First-principles data

Crystal	Symmetry	Theory	Result
Au2CuIn	#187	revPBE	N(E) within ~0.2 eV of EF 0.286 states/eV per atom
CuRu	#187	optB88-vdW	N(E) within ~0.2 eV of EF 1.317 states/eV per atom; average band velocity magnitude at EF 3.521 10⁵ m/s